formula & symmetry & system & method & remark & net spin moment of the cell [μB] \\
\hline
Mg$_3$GaAlN$_4$ & #9 & neutral gallium vacancy, simulation box of 36 atoms & BEEF-vdW & doubtful & 2.927 \\